Calculated properties

compound, symmetry, case, theory, remark, substitution energy [eV]
cadmium monoxide (CdO), P3m1, "In(Cd) (site 2 of 6), 1 in 24", DFT-PBEsol, doubtful, -1.32
AsP3, -, "Te substituting for As in a sheet, 1 in 12", DFT-HSE06, -, 1.31
bismuth orthoniobate (BiNbO4), C2/c, "Mo(Nb), 1 in 4", DFT-HSE06, doubtful: it includes the strain energy of another functional's geometry, 3.18
MgPb6S7, P-1, "P(S) (site 4 of 4), 1 in 14", DFT-r2SCAN, -, 2.27
Nb3Te4, P63/m, "S(Te) (6-fold site), 1 in 16", DFT-PBEsol, -, -1.15
Ti3Al7, P-1, "In(Al) (site 3 of 4), 1 in 21", DFT-PBEsol, -, 0.66
Ba2ScPd4Sb3, C222, "Sr(Ba), 1 in 6", DFT-HSE06, -, 0.03
Nb5Si2P, Fmmm, "Ge(Si), 1 in 8", AM05, doubtful: it includes the strain energy of another functional's geometry, 0.72
yuanjiangite (AuSn), -, "Na(Sn), 1 in 16", DFT (LDA), doubtful: it includes the strain energy of another functional's geometry, -0.02
ScBi2AlO6, P21/c, "Cd substituting for Bi, 1 in 8", DFT-HSE06, doubtful: it includes the strain energy of another functional's geometry, 1.28
ScInS2, R-3m, "Zn(In), 1 in 7", DFT (LDA), doubtful: it includes the strain energy of another functional's geometry, 1.32
ordered ZnS0.2Se0.4Te0.4, I-4m2, "Al(Zn) (next to 4 Te), 1 in 15", r2SCAN+D3(BJ)-ATM, -, 1.63
hexagonal-diamond germanium, P63/mmc, "Ni(Ge), 1 in 48", vdW-DF-cx, doubtful: it includes the strain energy of another functional's geometry, 1.13
Ga4NP3, R3m, "Sb(P) (site 2 of 3), 1 in 12", SevenNet-l3i5+D3(BJ) (machine-learned potential), -, 1.31
Pt9ZnSn2, P4/mmm, "Pb(Sn), 1 in 8", optB88-vdW, doubtful: it includes the strain energy of another functional's geometry, 1.00
TiW2Mn, F-43m, "Cr(Mn), 1 in 8", PET-OMat-S (machine-learned potential), -, 0.31
Ca2Pt3CuAs4, C222, "Si(As) (site 2 of 3), 1 in 12", PET-OMAD-S (machine-learned potential), -, -0.61
CdSnZn2Te4, I-4, "Ga substituting for Cd, 1 in 4", DFT (LDA), doubtful: it includes the strain energy of another functional's geometry, 0.58
Ti2Ni, Fd-3m, "Ga(Ni), 1 in 8", DFT-HSE06, -, 0.21
PdCu6Zn, P-6m2, "Cd(Pd), 1 in 6", PET-OMat-S (machine-learned potential), -, 0.69
trigermanium tetranitride (Ge3N4), I41/amd, "Mo(Ge) (6-fold site), 1 in 12", DFT-PBEsol, -, 1.10
Ba2AgZn3Sb4, C222, "Ge(Sb) (site 1 of 3), 1 in 12", optB88-vdW, doubtful: it includes the strain energy of another functional's geometry, 0.10
R-phase bismuth iron oxide, -, "As(Fe), 1 in 8", r2SCAN+rVV10, -, 2.73
ordered Ga0.625Al0.375As0.25Sb0.75, Pm, "Se(As) (next to 2 Al and 2 Ga), 1 in 4", DFT-r2SCAN, doubtful, 0.12
CaAs2, Pnma, "Si(As) (7-fold site), 1 in 16", DFT (LDA), doubtful: it includes the strain energy of another functional's geometry, 0.84
NbPt2, Immm, "Cd substituting for Pt, 1 in 18", optPBE-vdW, doubtful: it includes the strain energy of another functional's geometry, 1.33
InNbO4, P2/c, "Na substituting for In, 1 in 4", DFT (LDA), doubtful: it includes the strain energy of another functional's geometry, 4.44
Nb2AuC, R-3m, "Cd(Au), 1 in 7", DFT (LDA), doubtful: it includes the strain energy of another functional's geometry, 0.21
triiron aluminide (Fe3Al), Fm-3m, "Ru(Fe) (next to 8 Fe), 1 in 24", r2SCAN+rVV10, doubtful: it includes the strain energy of another functional's geometry, 0.25
MnFeCo2Ni4, P4mm, "Au(Ni) (next to 4 Co, 4 Fe and 4 Ni), 1 in 16", r2SCAN+rVV10, doubtful: it includes the strain energy of another functional's geometry, 0.68
Ta2Nb3VC3, P3m1, "Ti(V), 1 in 4", GAM, -, -0.33
La2IrGe3, P6/mmm, "Ru(Ir), 1 in 4", PET-MAD-S 1.6 (machine-learned potential), -, 0.91